V(110) on a LaOBr(001) substrate was studied in r²SCAN+rVV10 with HSE06 band edges, where its n-type Schottky barrier equals 1.19 eV.
NbP(001)/SrIn₂O₄(001) was studied in r²SCAN+rVV10 with HSE06 band edges (remark: this method failed a lab check: a barrier's change between two metals on one substrate), where its n-type Schottky barrier equals -0.0503 eV and its p-type Schottky barrier equals 3.54 eV.
P63/mmc Hf(10-10) on C2/c Y2GeO5(20-1) was studied in r²SCAN+rVV10 with HSE06 band edges (remark: this method failed a lab check: a barrier's change between two metals on one substrate), where its n-type Schottky barrier equals 1.18 eV and its p-type Schottky barrier equals 4.69 eV.
Within r²SCAN+rVV10 with HSE06 band edges, TiC(100)/La₂GeI₂(0001) (remark: this method failed a lab check: a barrier's change between two metals on one substrate) is found to have an n-type Schottky barrier of 0.116 eV and a p-type Schottky barrier of 0.520 eV.
Within r²SCAN+rVV10 with HSE06 band edges, the PtTe/ZrSe₂ monolayer contact (remark: this method failed a lab check: a barrier's change between two contacts, against spectra) is found to have an n-type Schottky barrier of 0.260 eV and a p-type Schottky barrier of 0.782 eV.
Ni₃S₂(011̄2)/ZrMo₂O₈(001) was studied in r²SCAN+rVV10 with HSE06 band edges (remark: this method failed a lab check: a barrier's change between two metals on one substrate), where its n-type Schottky barrier equals 0.765 eV and its p-type Schottky barrier equals 3.56 eV.
Pd₂B(110)/SiO₂(100) (I4̄2d) was studied in r²SCAN+rVV10 with HSE06 band edges (remark: this method failed a lab check: a barrier's change between two metals on one substrate), where its n-type Schottky barrier equals 3.37 eV and its p-type Schottky barrier equals 4.46 eV.
the W(111)/ZrSe₃ monolayer contact was studied in r²SCAN+rVV10 with HSE06 band edges (remark: the sheet didn't stay whole; this method failed a lab check: a barrier's change between two contacts, against spectra), where its n-type Schottky barrier equals 0.230 eV and its p-type Schottky barrier equals 0.994 eV.